- hexagonal MoTaAlC (P63mc): BEEF-vdW density of states within about 0.2 eV of the Fermi level 0.436 states/eV per atom
- tetragonal MgRh2NiC (P4/mmm): LDA density of states within about 0.2 eV of the Fermi level 0.280 states/eV per atom, shear modulus (Hill average) 104.8 GPa, Young's modulus (Hill average) 272.5 GPa, elastic constant C11 450.5 GPa, elastic constant C12 135.3 GPa, elastic constant C13 126.6 GPa
- antiperovskite SnY3C: r2SCAN+SOC density of states within about 0.2 eV of the Fermi level 0.439 states/eV per atom
- cubic Fe3In (Pm-3m): optB86b-vdW density of states within about 0.2 eV of the Fermi level 0.514 states/eV per atom, mean Fermi velocity 3.108 10⁵ m/s, spin polarisation near the Fermi level -57.05 %, largest spin moment on one atom 2.374 μB
- tetragonal ZrNbCN (P4/mmm): HSE06 density of states within about 0.2 eV of the Fermi level 0.300 states/eV per atom, mean Fermi velocity 9.523 10⁵ m/s
- trigonal ZrTiPtSe6 (P3m1): HSE06+D3(BJ) density of states within about 0.2 eV of the Fermi level 0.107 states/eV per atom
- TaRh2B4 (Immm), +0.75% uniaxial strain along [001]: r2SCAN+D3(BJ)+SOC density of states within about 0.2 eV of the Fermi level 0.208 states/eV per atom, energy relative to the unstrained cell 0.736 meV/atom, uniaxial stress, positive in tension 3.513 GPa
- Mn3FeNi2 (P4/mmm): r2SCAN density of states within about 0.2 eV of the Fermi level 0.431 states/eV per atom, spin polarisation near the Fermi level -33.17 %, largest spin moment on one atom 3.775 μB
- Ba3LaO4 (C2/m), -1.5% biaxial strain in the (001) plane: PBEsol density of states within about 0.2 eV of the Fermi level 0.218 states/eV per atom, energy relative to the unstrained cell 4.479 meV/atom, mean in-plane stress, positive in tension -2.566 GPa
- Ti3Au (I4/mmm), on the lattice of Ti3Cu: LDA density of states within about 0.2 eV of the Fermi level 1.341 states/eV per atom
- tetragonal Ti2SiSn (I-4m2): optPBE-vdW density of states within about 0.2 eV of the Fermi level 0.858 states/eV per atom, mean Fermi velocity 2.869 10⁵ m/s
- tetragonal Hf3Te2 (I4/mmm): PBEsol density of states within about 0.2 eV of the Fermi level 0.508 states/eV per atom
- tetragonal Hf2TiNi (P4mm): mBEEF density of states within about 0.2 eV of the Fermi level 0.917 states/eV per atom, mean Fermi velocity 2.726 10⁵ m/s
- Sc2TiN2 (Immm): r2SCAN+rVV10 density of states within about 0.2 eV of the Fermi level 0.577 states/eV per atom
- tetragonal In4BiSb3 (I4mm), at 0.5 GPa: sX-LDA density of states within about 0.2 eV of the Fermi level 0.252 states/eV per atom
- tetragonal WNi3 (I4/mmm): MS2 density of states within about 0.2 eV of the Fermi level 0.678 states/eV per atom, mean Fermi velocity 3.068 10⁵ m/s
- tetragonal W2NbB2 (P4/mbm): HSE06 density of states within about 0.2 eV of the Fermi level 0.380 states/eV per atom
- tetragonal CaIrRuGe2 (I-4m2), keeping the CaCoRuGe2 lattice: r2SCAN density of states within about 0.2 eV of the Fermi level 0.497 states/eV per atom
- tetragonal HfIrAu2 (P4/mmm): LDA density of states within about 0.2 eV of the Fermi level 0.718 states/eV per atom, mean Fermi velocity 3.292 10⁵ m/s
- hexagonal Mn3Ge (P63/mmc), -0.75% uniaxial strain along [0001]: LDA (VWN) density of states within about 0.2 eV of the Fermi level 1.587 states/eV per atom, spin polarisation near the Fermi level -21.16 %, largest spin moment on one atom 2.153 μB [measured: unstrained Mn3Ge (D0_19, P63/mmc): ordered moment 2.4 μB (for Mn, 77 K, composition Mn3.4Ge)]
- Ta3NbRh4In2 (Amm2), +1.6% biaxial strain in the (010) plane: r2SCAN density of states within about 0.2 eV of the Fermi level 0.678 states/eV per atom, energy relative to the unstrained cell 6.765 meV/atom, mean in-plane stress, positive in tension 3.938 GPa
- cubic MgAuPdZn (F-43m): r2SCAN density of states within about 0.2 eV of the Fermi level 0.300 states/eV per atom, mean Fermi velocity 11.63 10⁵ m/s, Drude plasma energy (mean over directions) 8.419 eV, resistivity times mean free path, ρλ (mean over directions) 8.318 10⁻¹⁶ Ω m²
- C40 tantalum digermanide, shear strain of +1.5% between the [0001] and [1-100] directions: EV93 density of states within about 0.2 eV of the Fermi level 0.369 states/eV per atom
- tetragonal Ta3Pd2 (I4/mmm), (001) in-plane biaxial strain of -1%: HSE06 density of states within about 0.2 eV of the Fermi level 0.499 states/eV per atom, mean in-plane stress, positive in tension -2.953 GPa